DFT results

HSE06 ΔSCF on r2SCAN+rVV10 geometries predicts that a C atom (in a molecule with no bond to the surface; bonded to 2 H, C and S) of intact adsorbed BuSH on amorphous SiO2 with 4.1 OH groups/nm² (coverage 0.69 per nm²) (remark: not checked against measurements; one small patch, and a learned potential made the glass; the surface is metastable, as it has a lower form) has a core-level C 1s binding-energy shift (relative to C bonded to 2 H, C and S in gaseous BuSH) of 0.03 eV.